DFT results

vdW-DF-cx gives the (001) face of RbSb in P2₁2₁2₁, no. 19 (12.7 Å film) (remark: doubtful: it includes the strain energy of another functional's geometry) a surface energy σ of 0.27 J/m^2. r²SCAN gives a neutral interstitial oxygen atom (Oᵢ) in La₂CuSi in R3m, no. 160 (32-atom cell, from the pure elements) an energy of formation of -6.14 eV. HSE03 gives TaNb₂CN₂ in P3m1, no. 156 a mean density of states in a window of roughly ±0.4 eV centred on EF of 0.261 states/eV per atom. HSE06 gives a neutral rhodium monovacancy (VRh) in ScRh₂NiB in P4/mmm, no. 123 (30-atom cell) a mean density of states in a window of roughly ±0.4 eV centred on EF of 0.152 states/eV per atom. HSE06 gives VRu3Ge2 in P4/mmm a mean density of states in a window of roughly ±0.2 eV centred on EF of 0.116 states/eV per atom, a DOS spin polarization near EF of 15.67 % and a max. atomic spin moment ms of 1.226 μB. MACE-MPA-0 (machine-learned potential) gives Mg₂ScCu in P4mm, no. 99 a shear modulus (VRH average) of 30.03 GPa, a polycrystalline Young's modulus (Hill) of 74.59 GPa, an elastic stiffness c11 of 87.44 GPa, an elastic stiffness c12 of 28.22 GPa, an elastic stiffness c13 of 36.66 GPa and an elastic stiffness c33 of 59.88 GPa. OFR2 predicts that a manganese-on-platinum substitution (MnPt) in fluorite-type PtIn₂ (1 in 8) has a mean density of states in a window of roughly ±0.4 eV centred on EF of 0.415 states/eV per atom, a DOS spin polarization near EF of -6.12 %, a total spin moment per cell of 3.152 μB and a max. atomic spin moment ms of 3.259 μB. HSE06 gives a vanadium-on-manganese substitution in manganese monoboride in I4₁/amd, no. 141 (1 in 16) (remark: doubtful: it includes the strain energy of another functional's geometry) an energy of substitution of -1.58 eV.